First-principles data

We ran r2SCAN on the (111) surface of diamond-cubic Ge (Fd-3m) (6.5 Å film, hydrogen-capped) (remark: doubtful: it includes the strain energy of another functional's geometry) and found that its surface energy referenced to the bulk and molecular H$_2$ is 0.306 J/m2.

We ran PBE on the (001) surface of SiGe (Pmma) (16.8 Å film, hydrogen-capped) and found that its surface energy referenced to the bulk and molecular H$_2$ is 0.683 J/m2.

When the (10-10) 4H-SiC surface (P6$_3$mc, hexagonal) (10.7 Å film, hydrogen-capped) is calculated with RPBE+D3 (remark: doubtful: it includes the strain energy of another functional's geometry), the surface energy referenced to the bulk and molecular H$_2$ is 0.210 J/m2.

When the (11-20) hexagonal diamond Si surface (P6$_3$/mmc, hexagonal) (3.8 Å film, hydrogen-capped) is calculated with PBE (remark: doubtful: it includes the strain energy of another functional's geometry), the surface energy referenced to the bulk and molecular H$_2$ is 0.149 J/m2.